Bi2Ag2CaBa [No. 12]
functional: PBEsol
electronic density of states near the Fermi level (within about 0.4 eV): 0.120 states/eV per atom

HfNb3Ta2C6 [No. 156], lattice fixed to that of Ta2Nb3VC6
functional: PBEsol
electronic density of states near the Fermi level (within about 0.4 eV): 0.307 states/eV per atom

AlB2-type YB2 [P6/mmm]
functional: r2SCAN+SOC
electronic density of states near the Fermi level (within about 0.4 eV): 0.298 states/eV per atom

AgPt3 [No. 65]
functional: PBEsol
electronic density of states near the Fermi level (within about 0.4 eV): 0.910 states/eV per atom
highest Γ-point phonon frequency of the simulation cell: 222.6 1/cm

In2PdLa [No. 63]
functional: HSE06
electronic density of states near the Fermi level (within about 0.4 eV): 0.480 states/eV per atom
highest Γ-point phonon frequency of the simulation cell: 153.3 1/cm

Al9Pt2Sr [No. 191]
functional: r2SCAN+rVV10
electronic density of states near the Fermi level (within about 0.4 eV): 0.343 states/eV per atom

Bi2AuAgCaBa [No. 12]
functional: PBEsol
electronic density of states near the Fermi level (within about 0.4 eV): 0.123 states/eV per atom
formation energy referenced to the P-3m1 phases of BaCaAu2Bi2 and BaCaAg2Bi2: 2.324 meV atom⁻¹

NbTa2CN2 [No. 40], lattice fixed to that of Ta2VCN2
functional: PBEsol
electronic density of states near the Fermi level (within about 0.4 eV): 0.246 states/eV per atom

Pt4SiGe [No. 74]
functional: r²SCAN
electronic density of states near the Fermi level (within about 0.4 eV): 0.245 states/eV per atom

Lu2SiGeS2 [P-4m2]
functional: HSE06
electronic density of states near the Fermi level (within about 0.4 eV): 0.200 states/eV per atom
highest Γ-point phonon frequency of the simulation cell: 322.4 1/cm

BeCuAgGeTe4 [I-4]
functional: rVV10
electronic density of states near the Fermi level (within about 0.4 eV): 0.313 states/eV per atom

PtPdZr4Si4 [No. 12]
functional: r2SCAN+SOC
electronic density of states near the Fermi level (within about 0.4 eV): 0.528 states/eV per atom
formation energy referenced to the Immm phases of Zr2PtSi2 and Zr2PdSi2: -1.581 meV atom⁻¹

Ru2LuGeSi [No. 42]
functional: rev-vdW-DF2
electronic density of states near the Fermi level (within about 0.4 eV): 0.505 states/eV per atom

In6N2P2SbAs [P1]
functional: r²SCAN
electronic density of states near the Fermi level (within about 0.4 eV): 0.058 states/eV per atom

W2Cr3V [No. 38]
functional: r²SCAN
electronic density of states near the Fermi level (within about 0.4 eV): 0.509 states/eV per atom
highest Γ-point phonon frequency of the simulation cell: 366.4 1/cm
formation energy referenced to the I4/mmm phases of V2W and Cr2W: -42.85 meV atom⁻¹

Ti2ZrN3 [No. 155]
functional: r2SCAN+D3(BJ)-ATM
electronic density of states near the Fermi level (within about 0.4 eV): 0.338 states/eV per atom

Ag3CuRh [No. 8]
functional: PBEsol
electronic density of states near the Fermi level (within about 0.4 eV): 0.643 states/eV per atom
G_VRH: 42.17 GPa
Young's modulus (Voigt–Reuss–Hill average): 115.7 GPa
highest Γ-point phonon frequency of the simulation cell: 204.1 1/cm
formation energy referenced to the I4/m phases of RhCu4 and RhAg4: 54.21 meV atom⁻¹
Voigt-Reuss-Hill Poisson ratio ν_VRH: 0.372

GaInCd3MgCa6 [No. 107]
functional: PBEsol
electronic density of states near the Fermi level (within about 0.4 eV): 0.609 states/eV per atom
highest Γ-point phonon frequency of the simulation cell: 207.0 1/cm
formation energy referenced to the I4mm phases of Ca6MgCd3Ga2 and Ca6MgCd3In2: 5.046 meV atom⁻¹

MoZrHfN3 [No. 187]
functional: HISS
electronic density of states near the Fermi level (within about 0.4 eV): 0.419 states/eV per atom

TaZrSi2O7 [No. 5]
functional: PBEsol
remark: doubtful: a missing or small moment may come from starting with too little spin, or none
electronic density of states near the Fermi level (within about 0.4 eV): 0.253 states/eV per atom

RhCoNb10 [No. 12], +3% equibiaxial strain in (100), other strain components zero
functional: rVV10
electronic density of states near the Fermi level (within about 0.4 eV): 1.024 states/eV per atom

Pt3NiLa4Si4 [No. 5], at p = 0.5 GPa
functional: r²SCAN
electronic density of states near the Fermi level (within about 0.4 eV): 0.635 states/eV per atom

Al5Co [No. 140]
functional: HSE06
electronic density of states near the Fermi level (within about 0.4 eV): 0.234 states/eV per atom

GaHfCo2 [No. 123]
functional: r2SCAN+rVV10
electronic density of states near the Fermi level (within about 0.4 eV): 0.651 states/eV per atom

Pd3Mg2As [No. 12]
functional: SOGGA11
electronic density of states near the Fermi level (within about 0.4 eV): 0.385 states/eV per atom

chromium diselenide (CrSe2) [No. 205], lattice fixed to that of CrS2
functional: r2SCAN+rVV10
electronic density of states near the Fermi level (within about 0.4 eV): 0.231 states/eV per atom
spin polarization P close to the Fermi level: -34.52 %
max. atomic spin moment ms: 2.423 μB

Ti3SiN2 [No. 194], lattice fixed to that of Ti3GeN2
functional: r2SCAN+SOC
electronic density of states near the Fermi level (within about 0.4 eV): 0.402 states/eV per atom

Sc2HfC2 [Immm]
functional: r2SCAN+SOC
electronic density of states near the Fermi level (within about 0.4 eV): 0.343 states/eV per atom

PtNbTa3 [No. 8]
functional: r²SCAN
electronic density of states near the Fermi level (within about 0.4 eV): 0.737 states/eV per atom
highest Γ-point phonon frequency of the simulation cell: 226.4 1/cm
formation energy referenced to the I4/m phases of Ta4Pt and Nb4Pt: -0.277 meV atom⁻¹

AlTi3N [No. 127]
functional: PBEsol
electronic density of states near the Fermi level (within about 0.4 eV): 0.848 states/eV per atom

Mo3TiS6Te2 [No. 156]
functional: HSE06+D3(BJ)
electronic density of states near the Fermi level (within about 0.4 eV): 0.141 states/eV per atom

W2CrV3 [No. 38]
functional: HSE06
electronic density of states near the Fermi level (within about 0.4 eV): 0.734 states/eV per atom
highest Γ-point phonon frequency of the simulation cell: 324.9 1/cm
formation energy referenced to the I4/mmm phases of V2W and Cr2W: -31.79 meV atom⁻¹